Calculated properties

formula  symmetry  method  maximum local spin moment [Bohr magnetons]
SrCoGaO6  P312  PBEsol  1.342